r2SCAN with half a core hole gives an O atom (neighbours In at 2.11 Å (which has 5 O), In at 2.12 Å (5 O), In at 2.13 Å (5 O); 2.81 Å from the defect) at an O vacancy (charge 0; the missing O was bonded to 1 In, 1 Ga and 1 Zn; nearest metals Ga at 1.7 Å, Zn at 1.8 Å, In at 2.4 Å, Zn at 3.2 Å and In at 3.4 Å) in amorphous-phase InGaZnO4 (remark: such values missed their lab check; a learned potential made the glass) a shift of the onset of the O K-edge absorption (relative to the same atom without the defect) of -0.06 eV and a shift of the centroid of the O K-edge absorption (relative to the same atom without the defect) of -0.07 eV. LAK with a full core hole on r2SCAN geometries predicts that an O atom (of a hydroxyl; neighbours In at 2.12 Å (which has 7 O), In at 2.18 Å (6 O); H at 0.992 Å; 0.99 Å from the defect) at interstitial H (charge +1; as a hydroxyl; nearest metals In at 2.4 Å, In at 2.8 Å, Zn at 2.8 Å, In at 2.8 Å and In at 2.9 Å) in amorphous In-Ga-Zn oxide (In:Ga:Zn = 3:1:1) (remark: such values missed their lab check; a learned potential made the glass) has a shift of the onset of the O K-edge absorption (relative to the same atom without the defect) of 1.96 eV and a shift of the centroid of the O K-edge absorption (relative to the same atom without the defect) of 1.24 eV. r2SCAN with half a core hole gives the O atom (of those within 4 Å) whose 1s level changes most at an O vacancy (charge 0) in amorphous multicomponent oxide with In, Ga and Zn cations in a mole ratio of 2:1:1 (remark: such values missed their lab check; a learned potential made the glass; some sites may ionize in a larger cell; some sites include a lasting rearrangement of the glass) a shift of the onset of the O K-edge absorption (relative to the same atom without the defect, mean over 16 sites) of -0.38 eV, a shift of the onset of the O K-edge absorption (relative to the same atom without the defect, lowest of 16 sites) of -1.35 eV, a shift of the onset of the O K-edge absorption (relative to the same atom without the defect, highest of 16 sites) of 0.21 eV, a scatter (1σ) of the shift of the onset of the O K-edge absorption (over 16 sites) of 0.37 eV, a shift of the onset of the O K-edge absorption (relative to the same atom without the defect, mean over the 3 sites where it's bonded to 2 In and 1 Ga) of -0.46 eV and a shift of the onset of the O K-edge absorption (relative to the same atom without the defect, mean over the 4 sites where it's bonded to 2 In and 1 Zn) of -0.75 eV. LAK with a full core hole on r2SCAN geometries gives an O atom (of a hydroxyl; neighbours Ga at 1.87 Å (which has 4 O), Zn at 1.93 Å (4 O); H at 1.012 Å; 1.01 Å from the defect) at interstitial H (charge +1; as a hydroxyl; nearest metals Zn at 2.3 Å, Ga at 2.4 Å, Ga at 2.7 Å, Zn at 2.9 Å and Zn at 3.1 Å) in amorphous In-Ga-Zn oxide (In:Ga:Zn = 1:1:2) (remark: such values missed their lab check; a learned potential made the glass; includes a lasting rearrangement of the glass) a shift of the onset of the O K-edge absorption (relative to the same atom without the defect) of 1.72 eV and a shift of the centroid of the O K-edge absorption (relative to the same atom without the defect) of 1.22 eV. r2SCAN with half a core hole predicts that an O atom (neighbours Ga at 2.02 Å (which has 5 O), In at 2.17 Å (5 O), In at 2.19 Å (6 O), Ga at 2.27 Å (4 O); 2.37 Å from the defect) at an O vacancy (charge 0; the missing O was bonded to 3 In and 1 Ga; nearest metals Ga at 1.8 Å, In at 1.8 Å, In at 2.2 Å, In at 2.5 Å and Ga at 3.3 Å) in a-InGaO (In:Ga = 1:1) (remark: such values missed their lab check; a learned potential made the glass) has a shift of the onset of the O K-edge absorption (relative to the same atom without the defect) of -0.66 eV and a shift of the centroid of the O K-edge absorption (relative to the same atom without the defect) of -0.29 eV. LAK with a full core hole on r2SCAN geometries gives an O atom (neighbours Ga at 1.81 Å (which has 3 O), Ga at 1.89 Å (4 O), Ga at 1.97 Å (6 O); 2.83 Å from the defect) at an O vacancy (charge 0; the missing O was bonded to 3 Ga; nearest metals Ga at 1.3 Å, Ga at 1.8 Å, Ga at 1.9 Å, Ga at 3.2 Å and Ga at 3.4 Å) in amorphous-phase Ga2O3 (remark: such values missed their lab check; a learned potential made the glass; includes a lasting rearrangement of the glass) a shift of the onset of the O K-edge absorption (relative to the same atom without the defect) of -0.20 eV and a shift of the centroid of the O K-edge absorption (relative to the same atom without the defect) of 0.11 eV. r2SCAN with half a core hole predicts that an O atom (neighbours Zn at 1.97 Å (which has 4 O), Zn at 2.02 Å (4 O), In at 2.08 Å (5 O), Zn at 2.10 Å (5 O); 2.47 Å from the defect) at an O vacancy (charge +2; the missing O was bonded to 2 In and 2 Zn; nearest metals Zn at 2.1 Å, In at 2.4 Å, In at 2.5 Å, Zn at 2.5 Å and In at 3.2 Å) in amorphous multicomponent oxide with In, Ga and Zn cations in a mole ratio of 3:1:2 (remark: such values missed their lab check; a learned potential made the glass) has a shift of the onset of the O K-edge absorption (relative to the same atom without the defect) of 0.16 eV and a shift of the centroid of the O K-edge absorption (relative to the same atom without the defect) of -0.05 eV. r2SCAN with half a core hole gives an O atom (of a hydroxyl; neighbours Ga at 1.96 Å (which has 5 O), In at 2.37 Å (5 O), In at 2.40 Å (6 O); H at 0.976 Å; 0.98 Å from the defect) at interstitial H (charge +1; as a hydroxyl; nearest metals Ga at 2.4 Å, In at 2.6 Å, In at 2.7 Å, In at 3.0 Å and Ga at 3.3 Å) in amorphous multicomponent oxide with In, Ga and Zn cations in a mole ratio of 2:2:1 (remark: such values missed their lab check; a learned potential made the glass; includes a lasting rearrangement of the glass) a shift of the onset of the O K-edge absorption (relative to the same atom without the defect) of 1.96 eV and a shift of the centroid of the O K-edge absorption (relative to the same atom without the defect) of 1.20 eV.